{"formula": "BaCuN", "sg": "I4/mmm, #139", "xc": "DFT-r2SCAN", "ΔEf [eV/atom]": -0.5}
{"formula": "CsCu2VSe4", "sg": "Ama2, #40", "xc": "DFT-PBEsol", "ΔEf [eV/atom]": -0.7}
{"formula": "NaEu2InS4", "sg": "I-42m, #121", "xc": "r2SCAN+rVV10", "ΔEf [eV/atom]": -1.7}
{"formula": "CsOsO4", "sg": "I41/a", "xc": "DFT-r2SCAN", "ΔEf [eV/atom]": -1.4}